When ordered ScSbSe0.5Te2.5 (Cm, no. 8) is calculated with PBE+D3(BJ), the E_form is -0.61 eV per atom.
We ran r²SCAN on ordered Ba0.5Sr0.5TiO3 (Fm-3m, no. 225) (remark: doubtful: it includes the strain energy of another functional's geometry) and found that its E_form is -3.47 eV per atom.
We ran AM05 on Al8Pd4Th (I4/mmm, no. 139) (remark: doubtful: it includes the strain energy of another functional's geometry) and found that its E_form is -0.71 eV per atom.
When ordered Mg0.25Cd0.5Zn0.25S (Cm, no. 8) is calculated with r²SCAN, the E_form is -1.04 eV per atom.
We ran GGA-PBE on ZnHF (F-43m) and found that its E_form is -0.76 eV per atom.
When ZnO (P4/nmm, no. 129) is calculated with r2SCAN+rVV10, the E_form is -1.21 eV per atom. Measurements on ZnO (wurtzite, P63mc) find a formation enthalpy of -350 kJ/mol, or -1.81 eV/atom (300 K).
When PdPtTi2Si4 (Pm, no. 6) is calculated with r2SCAN+rVV10 (remark: doubtful: it includes the strain energy of another functional's geometry), the E_form is -0.51 eV per atom.
When delta′-NbN (P63/mmc, no. 194) (starting from the NiAs-type structure) is calculated with PET-OMat-S (machine-learned potential), the E_form is -0.94 eV per atom. In experiments on NbN (phase not stated), the formation enthalpy is -236.4 kJ/mol (298.15 K).
When Mn2La2I (P-6m2, no. 187) is calculated with GGA-PBE, the E_form is -0.40 eV per atom.
When InCuLi2 (Fm-3m, no. 225) is calculated with GGA-PBEsol, the E_form is -0.12 eV per atom.
When quartz (SiO2) (P3221, no. 154) is calculated with r²SCAN (remark: doubtful: it includes the strain energy of another functional's geometry), the E_form is -3.05 eV per atom. Measurements on it find a formation enthalpy of -910.86 kJ/mol (low quartz, 298.15 K, fluorine combustion calorimetry).
When PdPt2CoSi4 (Pm, no. 6) is calculated with r²SCAN (remark: doubtful: it includes the strain energy of another functional's geometry), the E_form is -0.59 eV per atom.